Simulation summary

r2SCAN with semicore states predicts that an In atom (bonded to 5 O at 2.05 to 2.38 Å) in amorphous InGaZnO4 of low density (5.24 g/cm³) (defect-free, quenched sample 8) (remark: such values missed their lab check, which had only other elements; a learned potential made the glass) has a C_Q (e²qQ/h) of ¹¹⁵In of 146 MHz.